r2SCAN+D3(BJ)-ATM run on B3Ca4LaO10 (Cm, monoclinic), point defect Cl_O (site 2 of 6), 1-in-20 replacement finished: net spin moment of the cell = 1 μB, largest spin moment on one atom = 0.118 μB
PBEsol run on AgCu2Ru(11-20) (P3m1, trigonal), 4.0 Å thick layer finished: mean distance to the nearest neighbour = 2.459 Å, distance between the film's outermost nuclei = 2.915 Å, shortest distance between two atoms = 2.271 Å
r2SCAN run on C6Nb3Si2W (P3m1, trigonal), point defect V_C (q = 0) (site 5 of 6), 36-atom host supercell finished: mean outward shift of the defect site's first shell of neighbours = -0.168 Å, largest shift of a host atom = 0.458 Å
r2SCAN+D3(BJ) run on In3Ga5TeSe7 (P3m1), Hg substituting for Ga (site 3 of 5), 1 in 15 finished: substitution energy = 1.0 eV
SevenNet-0 (machine-learned potential) run on NbGe2 (niobium digermanide) (P3212, trigonal), point defect Zr_Nb, 1-in-9 replacement finished: substitution energy = -0.6 eV
MGGAC run on HfS6VZr, sheet finished: largest spin moment on one atom = 1.070 μB
optPBE-vdW run on Ni2Si2Zr (I4/mmm, tetragonal), point defect Sc_Zr, 1-in-5 replacement finished: density of states within about 0.4 eV of the Fermi level = 0.608 states/eV per atom
HSE06 run on Au2InPd (P4/mmm, tetragonal), point defect V_Pd (q = 0), 32-atom host supercell finished: density of states within about 0.4 eV of the Fermi level = 0.318 states/eV per atom
HSEsol run on Nb4InC2P (P-6m2), (11-20) surface, 8.0 Å film (remark: doubtful: it includes the strain energy of another functional's geometry) finished: surface energy = 2.8 J/m²
r2SCAN run on Zr4NiZn3 (P4/mmm) finished: density of states within about 0.4 eV of the Fermi level = 0.740 states/eV per atom
r2SCAN run on FePdPtV (I-4m2, tetragonal), point defect v_Pt (q = 0), 32-atom host supercell (remark: doubtful) finished: mean outward shift of the defect site's first shell of neighbours = -0.021 Å, largest shift of a host atom = 0.125 Å
mBEEF run on Mo2N4TiV (P3m1, trigonal), point defect Mn_V, 1-in-4 replacement (remark: doubtful: it includes the strain energy of another functional's geometry) finished: substitution energy = 1.5 eV
HSE06 run on GaAl6P2As5 (Imm2), neutral As vacancy (site 1 of 5), 28-atom cell finished: calculated widest gap near the Fermi level = 0.980 eV, calculated gap between filled and empty levels = 0.000 eV
r2SCANh run on In3WO3F3 (R3) finished: onset of strong absorption (10 per μm) = 2.882 eV, reflectance at 589 nm = 20.15 %, refractive index at 589 nm = 2.629, extinction coefficient at 589 nm = 0.000, refractive index at 193 nm = 1.442, extinction coefficient at 193 nm = 0.977
HSE06 run on Ag4CaLaMg2 (R-3m, rhombohedral), point defect V_Ag (q = 0) (14-fold site), 32-atom host supercell, chemical potentials taken from the elemental phases (remark: doubtful: it includes the strain energy of another functional's geometry) finished: formation energy = 0.5 eV
r2SCAN run on Co4NbTi5(110) (P4/mmm, tetragonal), 8.3 Å thick layer (remark: doubtful) finished: density of states within about 0.2 eV of the Fermi level = 0.653 states/eV per atom, spin polarisation near the Fermi level = 19.88 %, largest spin moment on one atom = 1.360 μB
HSE06 run on SnGe11 (C2) finished: calculated widest gap near the Fermi level = 0.635 eV, calculated gap between filled and empty levels = 0.635 eV
r2SCAN run on Ba6IrO2 (C2/m, monoclinic), point defect Sr_Ba (next to 3 O), 1-in-18 replacement finished: lattice constant a = 14.98 Å, lattice constant b = 4.410 Å, lattice constant c = 12.21 Å, mean distance from the doped site to its 3 nearest neighbours = 2.430 Å, change in volume per atom = -1.492 %
r2SCAN run on Pd2Rh (I4/mmm, tetragonal), point defect Hf_Rh, 1-in-9 replacement finished: lattice constant a = 2.751 Å, lattice constant c = 11.78 Å, mean distance from the doped site to its 12 nearest neighbours = 2.747 Å, change in volume per atom = 1.038 %
PBEsol run on GeO8Sc4 (C2/m, monoclinic) (remark: doubtful) finished: hole mass (harmonic mean over directions) = 6.360 m_e
r2SCAN+SOC run on Hf2N6Sc3Zr (C2/m, monoclinic), point defect Sc_Hf (q = 0), 36-atom host supercell, chemical potentials taken from the elemental phases (remark: doubtful: it includes the strain energy of another functional's geometry) finished: formation energy = -0.7 eV
HSE06 run on Al5As2Ga3P6 (Pm, monoclinic) finished: calculated widest gap near the Fermi level = 2.044 eV, calculated gap between filled and empty levels = 2.044 eV
LDA run on CdS (R3m), (11-20) surface, 6.2 Å film (remark: doubtful: it includes the strain energy of another functional's geometry) finished: surface energy = 0.5 J/m²
r2SCAN run on In3Pt7 (P-1, triclinic), point defect Ni_Pt (site 1 of 4), 1-in-21 replacement finished: lattice constant a = 4.060 Å, lattice constant b = 5.711 Å, lattice constant c = 7.545 Å, mean distance from the doped site to its 12 nearest neighbours = 2.804 Å, change in volume per atom = -0.806 %